First-principles data

Q: What does SevenNet-0 (machine-learned potential) give for a neutral Si vacancy defect (Vac_Si) (next to 4 Mo, 5 Si and 1 W) in hafnium tungsten molybdenum silicide HfWMo2Si8 in Cmmm (vs. pure elements, 24 atoms/cell)?
A: The formation enthalpy is 0.88 eV.